Simulation summary

| compound | symmetry | method | absorption of a small sphere in water (400 to 700 nm) [μm²/μm³] | absorption of a small sphere in water (700 to 1350 nm) [μm²/μm³] |
|---|---|---|---|---|
| Nb₂PtAu₂ | Immm | r²SCAN | 12 | 4.2 |
| Rh3Ga4 | R-3m | r²SCAN | 21 | 6.7 |
| TiTa3 | P4/mmm | r²SCAN | 19 | 3.6 |
| Pd5Pt6In | Immm | r²SCAN | 14 | 2.7 |
| Y2Cu6Ga | P-3m1 | r²SCAN | 25 | 3.4 |
| Y₂NiPdAl₄ | Amm2 | r²SCAN | 18 | 4.9 |
| LuPt2Si2 | I4/mmm | r²SCAN | 21 | 5.8 |
| Sc₂Hf₃Al | Cmmm | r²SCAN | 17 | 4.1 |
| Zr2IrZn6 | P-3m1 | r²SCAN | 14 | 4.8 |
| HfMnAl₂ | Cmcm | r²SCAN | 14 | 3.9 |
| ThAg₂ | P6/mmm | r²SCAN | 23 | 3.3 |
| Mg3Ag4In2 | P-3m1 | r²SCAN | 8.7 | 4.7 |
| Pr₃TiSb₅ | P6₃/mcm | r2SCAN+rVV10 | 13 | 4.5 |
| LuTl₃ | Pm3̄m | r²SCAN | 15 | 2.3 |
| YTiIr₂Al | I4̄m2 | r²SCAN | 13 | 6.3 |
| Sc₄Ir₃Ga | P4/mmm | r²SCAN | 20 | 4.7 |